Computed values

Calculations on Sc3AlC3 (Pnma) with r2SCAN meta-GGA yield a field gradient Vzz (Al) of 2.63 ×10²¹ V/m², a field gradient's asymmetry (Al) of 0.20, a quadrupole coupling size (Al) of 9.34 MHz and a highest NQR line (Al) of 2.78 MHz.

Calculations on C₂H₃N (P2₁/c, No. 14) with r²SCAN+rVV10 yield a field gradient Vzz (N) of -7.52 ×10²¹ V/m², a field gradient's asymmetry (N) of 0.02, a quadrupole coupling size (N) of 3.71 MHz and a highest NQR line (N) of 2.80 MHz.

Calculations on Y3Mg3RhPdCu (P-6) with r2SCAN meta-GGA yield a field gradient Vzz (Cu) of 1.00 ×10²¹ V/m², a field gradient's asymmetry (Cu) of 0.00, a quadrupole coupling size (Cu) of 5.32 MHz and a highest NQR line (Cu) of 2.66 MHz.

With r2SCAN meta-GGA, we obtain for Sr₃Ni₄In₄ (I4̄3m, No. 217) a field gradient Vzz (Sr) of -9.96 ×10²¹ V/m², a field gradient's asymmetry (Sr) of 0.00, a quadrupole coupling size (Sr) of 73.4 MHz, a highest NQR line (Sr) of 12.2 MHz, a field gradient Vzz (Ni) of -0.42 ×10²¹ V/m² and a field gradient's asymmetry (Ni) of 0.00.